Crystal & Space group & Case & Functional & Remark & Result \\
\hline
CaAgGaF6 & P-31c & electrons & HSE06 + spin-orbit coupling & - & Seebeck coefficient at 900 K (doping 1e+18 per cm³) -559 μV/K; Seebeck coefficient at 900 K (doping 1e+19 per cm³) -362 μV/K; Seebeck coefficient at 900 K (doping 1e+20 per cm³) -178 μV/K \\
BaSrMgP2 & Cmc21 & - & r2SCAN and r2SCAN+rVV10 & - & static dielectric constant 14.7 \\
orthorhombic AgPtAsS$_{2}$ & No. 36 & p-type transport & r2SCAN + spin-orbit coupling & The undoped crystal's own electrons and holes change the coefficient by 10 μV/K or more up to 10¹⁸ per cm³ at 300 K, up to 10¹⁹ at 600 K and up to 10²⁰ at 900 K, and the second set's often at heavier doping and lower temperature too. Those values, of which some even have their sign reversed, hang on the gap, and on giving electrons and holes the same relaxation time. r2SCAN usually makes a gap too narrow. HSE06 gives these bands a gap of 0.69 eV & Seebeck coefficient at 900 K (doping 1e+18 per cm³) -94 μV/K; Seebeck coefficient at 900 K (doping 1e+19 per cm³) -55 μV/K; Seebeck coefficient at 900 K (doping 1e+20 per cm³) 157 μV/K; Seebeck coefficient at 900 K (doping 1e+21 per cm³) 116 μV/K \\
monoclinic Cd$_{2}$Ge$_{2}$AsP$_{3}$ & No. 5 & electron transport & HSE06 + spin-orbit coupling & - & Seebeck coefficient at 600 K (doping 1e+18 per cm³) -290 μV/K; Seebeck coefficient at 600 K (doping 1e+19 per cm³) -131 μV/K; Seebeck coefficient at 600 K (doping 1e+20 per cm³) -118 μV/K \\